Compound  Symmetry  Theory  Result
TlPu2Br6  P-31m  r2SCAN+rVV10  distance to the convex hull 48 meV/atom; E_coh 3.76 eV atom⁻¹; volumetric mass density 5.75 g/cm^3; energy of formation including the spin-orbit interaction -1.616 eV atom⁻¹
O2 Sb1 V1  C2/m  r2SCAN+U  Bader volume averaged over V sites 8.6 Å³; Bader volume averaged over Sb sites 21.7 Å³; Bader volume averaged over O sites 12.5 Å³